Computed values

Crystal & Space group & System & Theory & Remark & Result \\
\hline
reaction Ir(C2H4)2(Cp)* + O* → Ir(cyclo[CCHCHCHCH])(C2H4)2* + OH* on Ir(211) precovered with 7.7 O per nm² & - & periodic surface cell of 1.82 square nanometres & harmonic transition-state theory on r2SCAN+rVV10//rev-vdW-DF2 & the same calculation in rev-vdW-DF2 missed its lab check on clean surfaces' barriers; the barrier may be too high, as the path starts above the reactants' lowest state; may be too fast, as any rise to the separated fragments isn't counted & log10 of the forward rate constant in site⁻¹ s⁻¹ at 200 °C and unit coverages 2.2; log10 of the forward rate constant in site⁻¹ s⁻¹ at 300 °C and unit coverages 4.1; log10 of the forward rate constant in site⁻¹ s⁻¹ at 400 °C and unit coverages 5.4 \\
monoclinic HfO2 & P21/c & Nb on Hf's site next to a vacancy of O, charge 0, spin 1/2, on the O site with 4 Hf at a mean 2.20 Å, about C1 symmetry, nucleus: O with 1 Nb at 2.04 Å and 2 Hf at 2.05 to 2.11 Å, 2.04 Å from the atom with the most spin & r2SCAN on HSE06 geometries & the sign means little, as η is near 1 & ¹⁷O quadrupole coupling constant 1.43 MHz \\
amorphous Ta2O5 with 4.7 OH per nm² & - & reaction O-AlMe(OiPr)* + H2O → O-Al(OH)(OiPr)* + CH4 (co-reactant's ligand exchange; following O-H* + AlMe2(OiPr) → O-AlMe(OiPr)* + CH4; the grafted Al is bonded to one O and one OH of the surface), 1.27 nm² cell & transition-state theory on rev-vdW-DF2//r2SCAN+rVV10 & r2SCAN+rVV10 missed its lab check on barriers; one patch of a glass that a learned potential made & common logarithm of the rate constant in s⁻¹ for the adsorbed reactant to cross the barrier at 300 °C 5.2; common logarithm of the rate constant in s⁻¹ for the adsorbed reactant to cross the barrier at 400 °C 6.3 \\
β-Si3N4 & - & Si-site Re (Re_Si), charge +2, spin 1/2, about Cs symmetry, nucleus: Si with 4 N at 1.70 to 1.80 Å, 3.09 Å from the atom with the most spin, mean of 2 alike & PBEsol on HSE06 geometries & - & net unpaired spin inside the atomic Voronoi polyhedron 0.011 electrons \\
alpha-Al2O3 & - & interstitial Co (Co_i), charge +1, spin 1, about S6 symmetry, nucleus: O with 4 Al at 1.85 to 1.98 Å, 4.64 Å from the atom with the most spin, mean of 6 alike & hybrid DFT (HSE06) & - & ¹⁷O HFC principal value Aii (lowest in magnitude) -0.48 MHz; ¹⁷O principal hyperfine coupling constant (middle by magnitude) -0.49 MHz; ¹⁷O A-tensor eigenvalue of largest magnitude -1.01 MHz; core contribution to the ¹⁷O Fermi contact term 0.05 MHz \\
bare Ru(0001) & - & band of the C-C stretch of CH3 bonded to C (one mode per cell) at the reacting site before the step Et* + H* → C2H6 (earlier: C2H6 dissociates at a bond to H), 1.0 nm² cell & r2SCAN+rVV10 & such values missed their lab check in r2SCAN+rVV10 & harmonic normal-mode frequency 975 1/cm \\
amorphous In-Ga-Zn oxide (In:Ga:Zn = 3:1:2) & - & H atom (of a hydroxyl; nearest O at 0.972 and 2.18 Å; its O has Zn at 1.88 Å (which has 4 O), Zn at 1.97 Å (5 O)) at interstitial H (charge +1; as a hydroxyl; nearest metals Zn at 2.3 Å, Zn at 2.5 Å, Zn at 2.8 Å, Ga at 3.1 Å and Zn at 3.1 Å) & DFT (r2SCAN) & such values missed their lab check, which had only other elements; a learned potential made the glass & ²H QCC (C_Q) 0.280 MHz; electric field gradient asymmetry parameter 0.05 \\
bond scission (CH3)3CNH2(a) → CH3C(CH2)(CH3)NH2(a) + H(a) on Mo(110) with an ethylbenzene adlayer of 1.7 molecules/nm² & - & 1.75 nm² cell, PhEt: ethylbenzene & harmonic transition-state theory on optB88-vdW//rev-vdW-DF2 & the same calculation in rev-vdW-DF2 missed its lab check on clean surfaces' barriers; the layer rearranges into a higher form than its reference, and a lower one may exist; the search may have missed a lower arrangement of the layer; any barrier to entering the layer is left out; may be too fast, as any rise to the separated fragments isn't counted & log10 of the reactive sticking coefficient at 300 °C, neglecting site blocking by the layer -1.6 \\
4H-SiC & - & defect pair of Si-site Mg and C-site Cl (Mg_Si–Cl_C), 4H polytype, charge 0, spin 1/2, on the hexagonal site of C and the quasi-cubic site of Si, about C1 symmetry, nucleus: C with 4 Si at 1.88 to 1.90 Å, 4.39 Å from the atom with the most spin & PBEsol on HSE06 geometries & - & ¹³C isotropic hyperfine parameter a_iso 23.2 MHz; ¹³C anisotropic hyperfine parameter b (A∥ = a + 2b) 1.40 MHz; net unpaired spin inside the atomic Voronoi polyhedron 0.015 electrons \\
the reactant complex of the gas-phase ligand exchange SiH2ClCH3 + Al(CH3)3 → SiH2(CH3)2 + Al(CH3)2Cl & - & singlet & r2SCAN-D4//ωB97X-D3(BJ) & not checked against measurements & relative enthalpy ΔH at 298 K (isolated reactants taken as zero) -29.3 kJ mol⁻¹ \\
dried amorphous SiO2, with strained, exposed Si and 1.4 free OH per nm² & - & reaction O-H* + WF6 → O-WF5* + HF (first ligand exchange), computational cell spanning 1.45 nm^2 & HSE06-D3(BJ)//r2SCAN+rVV10 & not checked against measurements; may bind too strongly, as part of the slab is held; one patch of a glass that a learned potential made & reactant Ead (negative for exothermic adsorption) -0.57 eV \\
ZnF2(110) & - & ligand transfer F* + Hacac → acac* + HF, which hands acac to a top Zn atom (originally bonded to 5 F), 1.65 nm² cell & ωB97M-V//r2SCAN+rVV10 & r2SCAN+rVV10 missed its lab check on barriers; a lower path may exist; the product has a lower form & effective activation energy Ea,eff (largest uphill climb from any state to a later one, desorption included) 1.74 eV \\
GaN(10-10) + 4.1 Cl/nm² (adsorbed on the bare surface) & - & in-plane supercell area: 0.99 nm2 & r2SCAN+rVV10 & from a provisional projection & mean ICOHP per Cl-N bond, added Cl with 1 N neighbors -6.79 eV; mean chlorine–nitrogen bond order (ICOBI) for added chlorine bound to 1 N 0.96 \\
tantalum substituted for silicon at the (114)[1-10] symmetrical tilt grain boundary in C11b-structured WSi2 & - & Si substitutional site, 1.9 Å off the boundary plane, 1 solute/0.82 nm² & DFT (r2SCAN) & not checked against measurements & energy of the segregated solute minus that of the solute on a substitutional site in bulk WSi2 -0.75 eV \\
elementary step *SiCl3I → *SiCl2I + *Cl on the Ni/Si-terminated (010) facet of NiSi in the cell setting with b < a < c & - & - & optB88-vdW//rev-vdW-DF2 & not checked against measurements & ΔE of reaction with adsorbates at infinite separation -1.30 eV \\
sulfur grain-boundary diffusion along the CSL Σ5 (310)[001] symmetric tilt boundary in face-centred cubic rhodium & - & - & DFT-PBEsol & the same calculation in r2SCAN missed its lab check & activation energy for migration of the S–vacancy pair on Rh sites along [001] 1.27 eV; activation energy for migration of the S–vacancy pair on Rh sites along [1-30] 1.17 eV; Em(S_i) along [001], interstitial or interstitialcy 1.43 eV; Em(S_i) along [1-30], interstitial or interstitialcy 1.43 eV \\
CHCOH adsorbed on Al/Cu-terminated η2-CuAl(001) (axes b < c < a) & - & - & r2SCAN+rVV10//rev-vdW-DF2 & the same calculation in rev-vdW-DF2 missed its lab check on binding energies & harmonic Gibbs free energy of adsorption at 10 Pa and 200 °C -1.31 eV; harmonic Gibbs free energy of adsorption at 10 Pa and 300 °C -1.04 eV; harmonic Gibbs free energy of adsorption at 10 Pa and 400 °C -0.77 eV \\
an antiparallel bilayer of GaSe-type AlSe on SnS2 in AbC AccA stacking & - & sites lettered from the bottom, anions in capitals, strained to a common lattice & HSE06-D3(BJ) on r2SCAN+rVV10 geometries & not checked against measurements & dipole potential step (upper vacuum relative to lower vacuum) 66.6 mV \\
amorphous silicon nitride with excess silicon and 13 at.% incorporated H (SiN:H, simulated as Si52N56H16) & - & reaction Si-Si + HCl → Si-Cl + H-Si of one molecule with one Si-Si bond, reactants, molecule in place by a typical 2.28 Å Si–Si bond, attacked Si bonded to 2 N and 2 Si, the Si that leaves bonded to 2 N and 2 Si at 86°, 102° and 119° to the bond & r2SCAN+rVV10 & the glass is a bond-switching model & internuclear distance r(Si–Si), attacked atom to leaving atom 2.27 angstrom; distance between the attacked Si and the Cl of the molecule 3.71 angstrom; Cl(molecule)–H(transferred) distance 1.32 angstrom; leaving Si–transferred H separation 3.13 angstrom \\
amorphous In-Zn mixed oxide with a molar In-to-Zn ratio of 2:1 & - & O atom (bonded to 3 In and 1 Zn; 2.68 Å from the defect) at interstitial H (charge +1; as a hydroxyl; nearest metals In at 2.6 Å, In at 2.7 Å, In at 3.0 Å, In at 3.1 Å and In at 3.1 Å) & LAK on r2SCAN geometries & such values missed their lab check; a learned potential made the glass; includes a lasting rearrangement of the glass & electric quadrupole coupling constant C_Q of the O-17 nucleus 2.17 MHz \\
GaAs(110) slab with 8.9 HCl per nm² adsorbed on its originally bare surface & - & in-plane supercell area: 1.35 nm2 & r2SCAN+rVV10 & a rebuilt layer, which a real surface needn't reach & mean Bader charge on the unmodified surface, lifted As bonded to 3 added H -0.63 e; mean Bader charge after the modification, lifted surface As bonded to 3 H of the added atoms 0.77 e \\
amorphous In-Ga-Zn oxide (In:Ga:Zn = 3:1:1) & - & In atom (neighbours O at 2.15, 2.28, 2.29, 2.29 and 2.35 Å; H at 1.73 Å; nearest metal Ga at 3.16 Å; 1.73 Å from the defect) at interstitial H (charge -1; as H on metal; nearest metals In at 1.7 Å, Ga at 2.4 Å, Ga at 2.9 Å, In at 2.9 Å and In at 3.2 Å) & DFT (r2SCAN) & not checked against measurements; a learned potential made the glass; usually not the lowest form at this charge; without the cell's charged background, about 0.2 eV higher per unit of positive charge; with the core hole its sign may differ & initial-state indium 1s core-electron binding energy minus its mean value in the film without defects -0.07 eV; initial-state ΔBE(In 1s) vs. the same atom without the defect -0.53 eV \\
the gas-phase oxidative addition Pt(CH2CHCH2)2 + HBr → PtH(CH2CHCH2)2Br & - & - & PW6B95-D3(BJ)//ωB97X-D3(BJ) & the same calculation in ωB97M-V missed its lab check on activation energies & enthalpy barrier at 298 K with respect to the free reactants on the singlet potential energy surface 55.0 kJ mol⁻¹ \\
cubic diamond (C) & - & Au at a substitutional site (Au_C), total spin moment of 2 μB in the +1 charge state and 3 μB in the 0 charge state & hybrid DFT (HSE06) & the spin is unsure; such energies were too low in their lab check & vertical PL energy, conduction band electron captured by the defect at q = +1 3.44 eV; vertical photoionisation energy for electron release from charge state 0 3.78 eV; vertical photoluminescence energy for hole capture at charge 0 1.51 eV; vertical valence-band-to-defect transition energy, initial charge +1 1.85 eV \\
TaN & P-62m, #189 & C trapped at a vacancy of Ta, most stable of the inequivalent Ta sites, C next to 1 N, N host atoms shifted off their sites & DFT (r2SCAN) & - & d_min(C-N) 1.35 angstrom; d(C–V_N) with the vacancy at the nearest ideal N site 0.24 angstrom; distance from C to the nearest Ta vacancy 1.8 angstrom \\
amorphous InGaZnO4 with 6.9 OH per nm² & - & band of the O-H stretch of OH bonded to Ga (one mode per cell) at the reacting site before the step O-Si(SiCl3)Cl2* + H2O → O-Si(SiCl3)Cl(OH)* + HCl (earlier: Si2Cl6 binds at O-H and loses Cl as HCl; SiCl3 = trichlorosilyl), 1.2 nm² cell & DFT-PBEsol & not checked against measurements; one small patch, and a learned potential made the glass & infrared band strength per cell for out-of-plane polarisation 5.4 km/mol \\
ordered Hf0.5Zr0.5O2 & P-1, #2 & Hf-site Sr (Sr_Hf), alloy with an ordered atomic arrangement & hybrid DFT (HSE06) & a charge may not be stable; a further charge may be stable & q_max (stable charge states) 0.00 e \\
near-interfacial V_O defect with one N atom added, a-HfO2 on a-SiO2 & - & a-HfO2 side of interface 1, d = 1.2 Å & hybrid DFT (HSE06) & one site in one model; a nearby site is lower; a lower state of another sort isn't counted; a lower structure may be missing; the passivant doesn't stay bonded at the defect; includes a wider rearrangement of the stack; an unsure charge correction; not checked against measurements & energy required to remove the N atom to a free atom, with the Fermi level at the VBM of amorphous HfO2 7.73 eV \\
reaction Ni(CH3N(CH3)CH2C(CH3)O)(dmap)* → Ni(dmap)* + CH3N(CH3)CH2C(CH3)O* on Ni-terminated δ-Ni2Si(100) (axes b < a < c) & - & dmap: 1-dimethylamino-2-propoxide & harmonic transition-state theory on rev-vdW-DF2 & this method missed its lab check on barriers & log10 of the rate constant of the forward reaction in s⁻¹ at 200 °C 9.3; log10 of the rate constant of the forward reaction in s⁻¹ at 300 °C 10.1; log10 of the rate constant of the forward reaction in s⁻¹ at 400 °C 10.6; log10(k_rev/s⁻¹) at 300 °C, per site at unit coverages 4.4 \\
monoclinic ZrO2 & - & defect pair of Zr-site Si and Zr-site Al (Si_Zr–Al_Zr), charge -1, C1 symmetry, atom: the defect's Si, with 4 O as neighbours & DFT (r2SCAN) & - & highest single-atom vibrational wavenumber with all other atoms frozen 665 1/cm; single-atom vibrational frequency along the axis of intermediate stiffness with all other atoms frozen 631 1/cm; lowest principal Einstein frequency of the atom with the rest of the lattice held fixed 531 1/cm \\
SiH3SiH2* on CsCl-structured RuSi(110), Ru/Si-terminated, precovered with 14.4 F nm⁻² & - & periodic surface cell of 0.97 square nanometres & r2SCAN+rVV10//rev-vdW-DF2 & the same calculation in rev-vdW-DF2 missed its lab check on clean surfaces; the surface itself rearranges; the layer rearranges into a lower form than its reference; an adsorbed state may be short-lived; a bond is so stretched that an adsorbate may be little more than its pieces; the search may have missed a lower arrangement of the layer; may include a further rebuilding of the surface; the layer is metastable; the clean surface was searched harder than the layer & coverage-induced change in adsorption energy from the clean surface (positive if weaker) 2.33 eV \\
amorphous In-Zn mixed oxide with a molar In-to-Zn ratio of 1:5 & - & In atom (bonded to 5 O; 3.83 Å from the defect) at an O vacancy (charge +2; the missing O was bonded to 4 Zn; nearest metals Zn at 1.9 Å, Zn at 2.2 Å, Zn at 2.5 Å, Zn at 2.5 Å and Zn at 3.3 Å) & HSE06 on r2SCAN geometries & such values missed their lab check, which had only other elements; a learned potential made the glass & ¹¹⁵In C_Q 378 MHz \\